Simulation summary

At the r²SCAN + T-matrix and Boltzmann transport level, a scandium atom occupying a carbon lattice site in 3C-SiC (defect charge +3, off-center Sc resembling an interstitial next to a vacancy, scattering by free carriers excluded, 1e20 defects per cm³) (remark: this method missed its lab check on dopants that give free carriers; the defect's scattering is probably a little low; rough, as an atom is too loosely held to be harmonic) shows a kL (T = 300 K, boundary scattering length 20 nm) of 25.8 W/m-K, a kL (T = 300 K, boundary scattering length 100 nm) of 49.7 W/m-K and a kL (T = 300 K, boundary scattering length 1000 nm) of 76.4 W/m-K.